First-principles data

Within r²SCAN ΔSCF on r²SCAN+rVV10 geometries, a C atom (bonded to 3 H and C; C-C 1.53 Å) of intact adsorbed AlEt3 on pristine ruthenium (0001) substrate (0.99 nm⁻² coverage) (remark: its lab check passed, but had no case like this; partly dissociated, with a bond stretched by over 18%) is found to have a core-level C 1s binding energy (from the Fermi level, calibrated to one measured line) of 284.40 eV. Within HSE06 ΔSCF on r²SCAN+rVV10 geometries, a C atom (in a molecule with no bond to the surface; bonded to 3 H and Hf; C-Hf 2.27 Å) of intact adsorbed HfCp2Me2 on SiO2 (amorphous, 4.1 surface OH per nm²) (0.69 nm⁻² coverage) (remark: its lab check passed, but had no case like this; one small patch, and a learned potential made the glass; the surface is metastable, as it has a lower form) is found to have a core-level C 1s binding energy (from the vacuum level of the adsorbate-free surface, calibrated to one measured line) of 288.61 eV. A C atom (bonded to 3 H and N; C-N 1.46 Å) of intact adsorbed HfCp(NMe2)3 on clean (100) surface of silicon with p(2×2) ordering of buckled dimers (0.85 nm⁻² coverage) was studied in r²SCAN ΔSCF on r²SCAN+rVV10 geometries (remark: its lab check passed, but had no case like this; partly dissociated, with a bond stretched by over 18%), where its core-level C 1s binding energy (from the vacuum level of the adsorbate-free surface, calibrated to one measured line) equals 290.60 eV. Within PBEsol ΔSCF on r²SCAN+rVV10 geometries, a C atom (in C3H9Si; bonded to 3 H and Si; one of 3 alike) of reacted SiMe3Cl (split into C3H9Si (on O) and Cl (on Hf)) on clean monoclinic HfO2(001) slab (0.95 nm⁻² coverage) (remark: its lab check passed, but had no case like this; the surface is metastable, as it has a lower form; other products may be lower) is found to have a core-level C 1s binding energy (from the vacuum level of the adsorbate-free surface, calibrated to one measured line) of 289.37 eV.